AlC2RuZr4 (P-6m2), substitutional Ge on the C site, 1 in 8 by r²SCAN+SOC → substitution energy 3.0 eV